Computed values

formula, case, functional, remark, result
monoclinic hafnia, "Si_i, in the lowest-lying minimum on its diffusion path", r2SCAN, an unsure charge correction; not checked against measurements, "relaxation volume in charge state +4 with the Fermi level at the valence band maximum 8.1 Å³; relaxation volume of the defect with charge +4, electron chemical potential at the CBM 11.6 Å³"
SiO2(101) surface (α-cristobalite) bearing 4.9 OH/nm² as single silanols, "reaction O-SiMe2(NMe2)* + N2O → O-SiMe(NMe2)(OMe)* + N2 (oxidant's insertion; following O-H* + SiMe2(NMe2)2 → O-SiMe2(NMe2)* + HNMe2; the grafted Si is bonded to one O of the surface), lateral cell area of 1.63 nm²", transition-state theory on RPBE//r2SCAN+rVV10, not checked against measurements, log10 of the gas-surface reaction rate in s⁻¹ per free site at a reactant gas pressure of 1 Torr and 100 °C -36.5; log10 of the gas-surface reaction rate in s⁻¹ per free site at a reactant gas pressure of 1 Torr and 200 °C -28.2; log10 of the gas-surface reaction rate in s⁻¹ per free site at a reactant gas pressure of 1 Torr and 300 °C -22.7; log10 of the gas-surface reaction rate in s⁻¹ per free site at a reactant gas pressure of 1 Torr and 400 °C -18.9
polar Pca2₁ HfO2 with cation-site fractions of 6.25% Al and 6.25% Nb, "zero pressure, one Hf28Al2Nb2O64 SQS", PBEsol, not checked against measurements, cell parameter a 5.230 Å; b-axis lattice constant 4.980 Å; unit-cell dimension along the c axis 5.019 Å
zinc–thallium neutral-atom pair in isolation, "most stable electronic state found, E = 0 for the dissociated atoms", scalar-relativistic PBE0, "not checked against measurements; lacks spin-orbit coupling, which matters here", V(r = 1.8 Å) 6.333 eV; V(r = 2 Å) 2.545 eV; V(r = 2.2 Å) 0.852 eV; V(r = 2.4 Å) 0.106 eV; V(r = 2.6 Å) -0.197 eV